According to r²SCAN+rVV10, a substrate-free ZrO2 film with a thickness of 8 cation layers, cut parallel to the (011) plane of the polar Pca21 crystal (bulk P along [001], NH-substituted surfaces (3 O replaced per 38 Å² on each)) (remark: not checked against measurements; includes the effect of the field from its faces' net charge; it may have no barrier to the lower form; only metastable) has an excess stress per surface in the direction of the 5.27 Å cell edge (positive values tensile) of 1.14 N/m, a surface excess stress per side of the slab, at right angles to the 5.27 Å cell axis (negative if compressive) of 5.75 N/m and an absolute excess shear stress per surface along the 5.27 Å lattice vector of 0.26 N/m.